Calculated properties

1. HfZrO4 (Pc), Fe on Hf's site, polar orthorhombic phase, Hf and Zr in alternate (001) planes, charge -1, spin 5/2, about C1 symmetry, nucleus: Fe with 6 O at 1.97 to 2.23 Å, part of the defect and with the most spin: PBEsol on HSE06 geometries (remark: transition-metal guests' couplings missed their lab check; the orbital term is left out, and may be large) isotropic ⁵⁷Fe hyperfine coupling a -16.1 MHz, axial ⁵⁷Fe hyperfine coupling b (A∥ = a + 2b) -0.11 MHz
2. Heusler Pt₂ScSn, geometry optimized at the r²SCAN level: r²SCAN + Boltzmann transport with a constant mean free path (remark: not checked against measurements; the lattice has imaginary phonons at 295 K in one or more functionals) transverse orbital magnetoresistance Δρ/ρ (averaged over three axes, with field times mean free path at 100 T nm) 1.6 %, transverse orbital magnetoresistance Δρ/ρ (averaged over three axes, with field times mean free path at 1000 T nm) 46 %, longitudinal orbital magnetoresistance Δρ/ρ (averaged over three axes, with field times mean free path at 100 T nm) 0.90 %, longitudinal orbital magnetoresistance Δρ/ρ (averaged over three axes, with field times mean free path at 1000 T nm) 19 %